Q: What does DFT-r2SCAN give for Ag4Cu (10-11) (space group R-3m, #166) (9.8 Å film)?
A: The mean nearest-neighbour distance is 2.673 angstrom, the geometric slab thickness excluding atomic radii is 8.676 angstrom and the minimum atomic pair distance r_min is 2.446 angstrom.